{"formula": "orthorhombic MoB4", "sg": "Immm", "xc": "PET-OMat-S (machine-learned potential)", "E_f [eV/atom]": -0.13}
{"formula": "rhombohedral ordered Sn0.6Ge0.1Si0.3", "sg": "R3m", "case": "ε_biax = +3% in the (0001) plane", "xc": "r²SCAN", "strain energy per atom [meV/atom]": 17.59, "mean in-plane normal stress in the tension-positive convention [GPa]": 3.151}
{"formula": "LaCoPtSi2", "sg": "P4/nmm", "xc": "SevenNet-l3i5 (machine-learned potential)", "E_f [eV/atom]": -0.94}
{"formula": "orthorhombic CdCa2O3", "sg": "Immm", "xc": "r²SCAN", "V/N [A^3/atom]": 13.5}
{"formula": "GaB2", "sg": "P6/mmm", "xc": "DFT-LDA", "V/N [A^3/atom]": 9.1}
{"formula": "monoclinic Cr7Se8", "sg": "C2/m", "xc": "GGA-PBEsol", "total magnetic moment per atom [Bohr magnetons per atom]": 1.45}
{"formula": "rhombohedral HfIn2MgO6", "sg": "R-3", "case": "-1% strain applied along the [1-100] axis", "xc": "HSE", "theoretical direct gap E_g,dir [eV]": 4.329, "direction-averaged hole mass m_h (harmonic mean) [m_0]": 1.578, "strain energy per atom [meV/atom]": 0.918, "axial stress under uniaxial loading (tensile positive) [GPa]": -2.177}
{"formula": "rhombohedral Ti2MgC", "sg": "R3m", "xc": "SevenNet-0 (machine-learned potential)", "B_0 [GPa]": 83}